When CsRbH4P2O8 [Pm] is calculated with DFT (PBE), the mean distance from Rb to its 4 nearest neighbours is 3.077 Å and the mean distance from Cs to its 4 nearest neighbours is 3.172 Å.